crystal & space group & system & method & calculated smallest direct gap [eV] \\
\hline
Ag$_{4}$Na$_{4}$Se$_{2}$TeS & I4mm & +1.6% strain along the [100] axis, no transverse cell relaxation & RPBE & 0.489 \\
HfAl$_{2}$CaO$_{6}$ & Imm2 & uniaxially strained by +2.4% along [100] & GW (G0W0@PBEsol) & 6.225 \\
Sc2InGaO6 & R3 & +4.5% shear strain between [0001] and [11-20] & mBJ & 5.783 \\
ZrAl$_{2}$BaO$_{6}$ & R32 & - & mBJ & 3.788 \\
SiGe & P3m1 & - & DFT (PBE) & 0.956 \\
SnO$_{2}$ (stannic oxide) & - & two-dimensional crystal & DFT (PBEsol) & 3.193 \\
CdCaGeP$_{2}$ & P6$_{3}$mc & uniaxially strained by -1% along [11$\bar{2}$0] & hybrid DFT (HSE06) & 0.489 \\
ZrHfCl$_{8}$ & P2 & - & PBE+D3(BJ) & 3.628 \\